DFT results

Compound & Symmetry & Method & Remark & Elastic modulus C11 [GPa] & Elastic modulus C12 [GPa] & Elastic modulus C13 [GPa] & Elastic modulus C33 [GPa] & Elastic modulus C44 [GPa] \\
\hline
Mn6NiBi2 & P-62m & PET-OMat-S (machine-learned potential) & not the ground state & 38.20 & 77.13 & 34.54 & 57.52 & 16.03 \\
ordered Zr₀.₅Ti₀.₅SiSe & No. 99 & r2SCAN & - & 242.8 & 61.54 & 58.34 & 22.22 & 68.97 \\